At the LDA level, Co4Al3Si [R3] (+0.8% biaxial strain in the (0001) plane) shows a net spin moment of 0.21 μ_B/atom. According to PBE, C14 Laves phase Fe$_2$Nb ((0001) plane strained biaxially by -1%) has a net spin moment of 0.64 μ_B/atom.